Mg3Zn2CdS3Se3 (P31m, no. 157) by PBEsol -> computed smallest direct gap 1.736 eV
CaZnO2 (R-3m, no. 166), ordering with R-3m symmetry, 38% of pairs unlike by LDA (remark: doubtful: it includes the strain energy of another functional's geometry) -> relative energy vs. the R-3m ordering with 25% heteroatomic pairs -6.420 meV atom⁻¹
Cd5ZnP2BiAs (Amm2, no. 38), +3% equibiaxial strain in (001), other strain components zero by PBEsol -> average distance from each atom to its closest neighbor 2.528 angstrom, minimum first-shell coordination distance d_min of Cd 2.550 angstrom, maximum distance from Cd to its first-shell neighbors 2.808 angstrom
W3MnCo4P4 (Pm), -0.8% biaxial strain in the (010) plane by PBEsol (remark: doubtful) -> lattice strain perpendicular to the (010) planes 0.926 %